DFT results

compound  space group  case  measured  theory  remark  formation enthalpy [eV/atom]
PbSiCSn  R3m  -  -  rev-vdW-DF2  -  0.2
V2AlO4 (vanadium aluminum oxide)  Fd-3m, no. 227  -  -  GGA-PBEsol  doubtful: it includes the strain energy of another functional's geometry  -2.5
Al7CCl12  R-3, no. 148  -  -  GGA-PBE  -  -0.9
ordered Si1.5Ge0.5C  I-4m2, no. 119  -  -  revPBE  -  0.3
Eu-Pt-In compound Eu3Pt4In4  I-43m, no. 217  -  -  GGA-PBEsol  -  -0.6
SnSi11 (tin silicide)  P3m1, no. 156  -  -  SCAN  doubtful: it includes the strain energy of another functional's geometry  0.1
GaAlNP  P3m1, no. 156  -  -  PET-OMAD-S (machine-learned potential)  -  -0.5
ordered Sn0.25Ge0.375Si0.375  R3m, no. 160  -  -  SCAN  -  0.1
ScCa2TaO6 (scandium calcium tantalum oxide)  Pmm2, no. 25  -  -  MACE-MPA-0 (machine-learned potential)  -  -3.2
CuSe  Cmcm  -  formation enthalpy = -36.8 kJ/mol (β, 298 K)  PBE+D3(BJ)  -  -0.1
Mo2Rh  Fm-3m  -  -  GGA-PBEsol  -  0.8
ordered FeGe0.25Si0.75  R3, no. 146  -  -  GGA-PBE  -  -0.4
ordered Si0.5Ge0.5  Cm, no. 8  -  -  GGA-PBEsol  -  0.0
Na2GeS3  Cmc21, no. 36  -  -  r²SCAN  -  -1.0
alpha-Si3N4  -  -  formation enthalpy = -850.9 kJ/mol (α)  PBEsol+D3  doubtful: it includes the strain energy of another functional's geometry  -1.4
SnO2 (tin oxide)  P3121, no. 152  -  SnO2 (rutile, P42/mnm): formation enthalpy = -138.8 kcal/mol  MACE-MPA-0+D3(BJ) (machine-learned potential)  -  -1.5
BiAs3Se2Te4  Imm2, no. 44  -  -  SCAN  doubtful: it includes the strain energy of another functional's geometry  0.1
Ta2O5  Pbam  -  Ta2O5 (phase not stated): formation enthalpy = -2040 kJ/mol (298 K)  GGA-PBEsol  -  -2.8
ordered Hf0.5Zr0.5O2  P4/mmm, no. 123  -  -  SCAN  doubtful: it includes the strain energy of another functional's geometry  -3.8
hollandite-type MnO2  -  FM state  MnO2 (Braunstein): formation enthalpy = -520 kJ/mol (298 K)  r²SCAN  -  -2.0
Al4C2Si  R3m  -  -  GGA-PBE  -  0.2
SbVSe4  P3m1  -  -  PBE+D3(BJ)  -  -0.3
Cd2HfZrO6 (cadmium hafnium zirconium oxide)  Fm-3m, no. 225  -  -  SevenNet-0 (machine-learned potential)  -  -2.2
Sc2Zr2Al3  P6/mmm  -  -  PET-MAD-S 1.6 (machine-learned potential)  -  -0.4
ZnBi2SnO6 (zinc bismuth tin oxide)  Cm, no. 8  -  -  GGA-PBE  -  -1.3
Al3B5P8  Pm, no. 6  -  -  PBE+D3(BJ)  -  0.0
Ge2BiIn3Se8  C222, no. 21  -  -  RPBE  doubtful: it includes the strain energy of another functional's geometry  -0.2
TiCSi2O8  C2, no. 5  -  -  GGA-PBE  -  -2.3
CdI2-type MgCl2  -  -  MgCl2 (R-3m): formation enthalpy = -641.32 kJ/mol (298.15 K)  LDA  -  -2.2
Hf2ZrGeO8  I-42m, no. 121  -  -  GGA-PBEsol  -  -3.2
InGaC3N6  R3c, no. 161  -  -  LDA  doubtful: it includes the strain energy of another functional's geometry  -0.2
CdPtH6  R-3m  -  -  PBE+D3(BJ)  -  0.1